With r2SCAN ΔSCF on r2SCAN+rVV10 geometries, we obtain for a surface O atom (bonded to H, Ga and In; 0.3 Å below the surface's top heavy atom; one of 2 alike) of a-InGaZnO4 (6.9 OH/nm²) (remark: its lab check passed, but had no case like this; one small patch, and a learned potential made the glass; the surface is metastable, as it has a lower form) a core-level O 1s binding energy (from the vacuum level, calibrated to one measured line) of 537.20 eV, a core-level O 1s binding-energy shift (relative to the substrate's own line) of 2.65 eV, an initial-state part of the O 1s shift (relative to the substrate's own line) of 1.29 eV and a final-state (screening) part of the O 1s shift (relative to the substrate's own line) of 1.36 eV. With r2SCAN+rVV10//rev-vdW-DF2, we obtain for SiBr3CH3 adsorbed on the Si-terminated (10-11) surface of hexagonal MoSi2 (remark: the same calculation in rev-vdW-DF2 missed its lab check on binding energies) a harmonic free energy of adsorption at 10 Pa (200 °C) of 0.73 eV, a harmonic free energy of adsorption at 10 Pa (300 °C) of 0.99 eV and a harmonic free energy of adsorption at 10 Pa (400 °C) of 1.25 eV.